Cs3PuBr7 (space group Cm) by r2SCAN+rVV10 => m*h (∥ [101]) 16 mₑ
RbAgZnSe2 (space group Cmme) by r2SCAN+rVV10 => hole effective mass along a 0.36 mₑ, mh* along b 1.1 mₑ, hole effective mass along [001] 2.2 mₑ
PtTiO4 (space group I41md) by r2SCAN => effective mass of holes in the a–b plane 1.6 mₑ, hole effective mass along [001] 1.5 mₑ
Sr2NiPoO6 (space group C2/m) by r2SCAN+U => hole effective mass perpendicular to the bc plane 0.57 mₑ, hole effective mass along [001] 1.2 mₑ, mh* along b 1.2 mₑ
MgV4O8 (space group C2) by r2SCAN+U => hole effective mass at 18° from the c* axis 20 mₑ, mh* along b 25 mₑ, hole effective mass mh* at 18° from [100] 46 mₑ
CuS6Br2 (space group P-1) by r2SCAN+rVV10 => hole effective mass along a 1.6 mₑ, hole effective mass mh* at 9° to the [011] axis 7.2 mₑ, hole effective mass mh* at 5° to the [01−1] axis 17 mₑ
K3LaPu2Se6 (space group C2/m) by r2SCAN+rVV10 => hole effective mass along a 48 mₑ
C38H20N4O2 (space group P-1) by r2SCAN+rVV10 => mh* along b 1.6 mₑ, hole effective mass mh* at 2° from [100] 12 mₑ
C13H9BrF5N (space group Pc) by r2SCAN+rVV10 => hole effective mass along [001] 17 mₑ, mh* along b 22 mₑ
Sm2PuN4 (space group Pbam) by r2SCAN => hole effective mass along [001] 2.4 mₑ, mh* along b 35 mₑ
Al4(PO4)3(OH)3 (space group C2/c) by r2SCAN => hole effective mass mh* at 14° to the [101] axis 5.1 mₑ, mh* along b 5.2 mₑ, hole effective mass at 24° from the c axis 14 mₑ
Na2CdGeS4 (space group I-4) by r2SCAN+rVV10 => effective mass of holes in the a–b plane 1.6 mₑ, hole effective mass along [001] 0.91 mₑ
SrCaPCl (space group P3m1) by r2SCAN+rVV10 => effective mass of holes in the a–b plane 3.4 mₑ
LiAuO2 (space group I4122) by r2SCAN => effective mass of holes in the a–b plane 5.2 mₑ, hole effective mass along [001] 7.1 mₑ
K2MoBr5Cl (space group C2) by r2SCAN+U+rVV10 => hole effective mass mh* at 2° from [100] 1.3 mₑ, mh* along b 1.4 mₑ, hole effective mass at 2° from the c* axis 4.6 mₑ
C11H14O8 (space group P21) by r2SCAN+rVV10 => hole effective mass at 5° from the c axis 3.3 mₑ, m* of holes at 5° from the normal to (100) 16 mₑ, mh* along b 38 mₑ